Simulation summary

Compound & Case & Functional & Remark & Lower limit of log10 of the uptake rate on Si3N4 over that on SiO2 (150 °C) & Lower limit of log10 of the uptake rate on Si3N4 over that on SiO2 (250 °C) & Lower limit of log10 of the uptake rate on Si3N4 over that on SiO2 (350 °C) & Upper limit of log10 of the uptake rate on Si3N4 over that on SiO2 (150 °C) & Upper limit of log10 of the uptake rate on Si3N4 over that on SiO2 (250 °C) & Upper limit of log10 of the uptake rate on Si3N4 over that on SiO2 (350 °C) \\
\hline
a-Si$_{3}$N$_{4}$ (4.3 NH$_{2}$/nm², 4.3 NH/nm²) vs. a-SiO$_{2}$ (4.1 OH/nm²) & initial uptake of tricarbonyl(trimethylenemethane)ruthenium after the inhibitor butanal (100 Pa; a layer with a one-molecule gap in each cell wherever it stays), precursor at 10 Pa & transition-state theory on HSE06-D3(BJ)//r2SCAN+rVV10 (no better than guessing on published processes) & r2SCAN+rVV10 missed its lab check on sticking probabilities; first steps on ideal surfaces, not a film's selectivity; one patch of a glass that a learned potential made; the limits are for a further step that takes 1 s or no time; the reference surface relaxed to a lower form; the slab has a lower form; this approach missed its lab check on selectivity & -5.6 & -6.3 & -5.0 & -2.3 & 0.5 & 2.7 \\